{"compound": "ZrSHBr", "space_group": "R3m, No. 160", "system": "two-dimensional (2D) nanosheet, 1 monolayer", "method": "r2SCAN+D3(BJ)-ATM", "cleavage energy [J/m²]": 0.32}
{"compound": "AsSeCl", "space_group": "P3m1, No. 156", "system": "two-dimensional (2D) nanosheet, 2 ML", "method": "PET-OMAD-S+D3(BJ) (machine-learned potential)", "cleavage energy [J/m²]": 0.50}
{"compound": "GeTe", "space_group": "P3m1", "system": "sheet, 1 layer", "method": "vdW-DF-C09", "cleavage energy [J/m²]": 0.43}
{"compound": "Sb4SeTe5", "space_group": "P2/m, No. 10", "system": "two-dimensional (2D) nanosheet, 2 ML", "method": "r2SCAN+D3(BJ)", "cleavage energy [J/m²]": 0.33}
{"compound": "chromium sulfide chloride", "space_group": "P3m1, No. 156", "system": "two-dimensional (2D) nanosheet, 2 ML", "method": "r2SCAN+rVV10", "cleavage energy [J/m²]": 0.31}
{"compound": "stage-2 LiC12", "system": "two-dimensional (2D) nanosheet, 1 monolayer", "method": "r2SCAN+D3(BJ)", "cleavage energy [J/m²]": 0.39}
{"compound": "InSb3STe5", "space_group": "Cm, No. 8", "system": "two-dimensional (2D) nanosheet, 1 monolayer", "method": "r2SCAN+D3(BJ)", "cleavage energy [J/m²]": 0.32}
{"compound": "HfSn2S2Se4", "space_group": "C2/m", "system": "sheet, 1 layer", "method": "HSE06+D3", "cleavage energy [J/m²]": 0.21}
{"compound": "LaH2I", "space_group": "P-3m1", "system": "sheet, 2 layers", "method": "HSE06+D3", "cleavage energy [J/m²]": 0.17}
{"compound": "ScClI2", "space_group": "C2/m, No. 12", "system": "two-dimensional (2D) nanosheet, 1 monolayer", "method": "r2SCAN+D3(BJ)", "cleavage energy [J/m²]": 0.16}
{"compound": "PtSSe", "space_group": "R-3m", "system": "sheet, 4 layers", "method": "HSE06+D3", "cleavage energy [J/m²]": 0.37}
{"compound": "scandium tantalate", "space_group": "P2/m, No. 10", "system": "two-dimensional (2D) nanosheet, 1 monolayer", "method": "MACE-MPA-0+D3(BJ) (machine-learned potential)", "cleavage energy [J/m²]": 0.48}
{"compound": "Ga2TeS", "space_group": "P-3m1, No. 164", "system": "two-dimensional (2D) nanosheet, 1 monolayer", "method": "HSE06+D3", "cleavage energy [J/m²]": 0.20}
{"compound": "gold difluoride", "space_group": "Cmce, No. 64", "system": "two-dimensional (2D) nanosheet, 1 monolayer", "method": "r2SCAN+D4", "cleavage energy [J/m²]": 0.52}
{"compound": "hafnium titanium selenide HfTi2Se6", "space_group": "P-31m, No. 162", "system": "two-dimensional (2D) nanosheet, 2 ML", "method": "rVV10", "cleavage energy [J/m²]": 0.44}
{"compound": "Mo3VSe7Te", "space_group": "Cm, No. 8", "system": "two-dimensional (2D) nanosheet, 2 ML", "method": "rVV10", "cleavage energy [J/m²]": 0.51}